DFT results

hybrid DFT (HSE06) run on ordered Cd0.4Zn0.6O (space group Cm), +1.2% [100] uniaxial strain (remark: without LO-TO splitting) finished: highest-frequency Γ mode without LO–TO splitting = 545 cm-1
DFT (r2SCAN) run on Ca2HgPb (space group Fm-3m) (remark: without LO-TO splitting) finished: highest-frequency Γ mode without LO–TO splitting = 164 cm-1
DFT (PBEsol) run on F8MgSrZn2 (space group Cmmm), biaxial ε∥ = +1.6%, (001) plane (remark: without LO-TO splitting) finished: highest-frequency Γ mode without LO–TO splitting = 474 cm-1
PET-OMAD-S (machine-learned potential) run on Au3GaLa2 (space group Pmm2), at the lattice parameters of Sr2Au3Ga (remark: without LO-TO splitting) finished: highest-frequency Γ mode without LO–TO splitting = 193 cm-1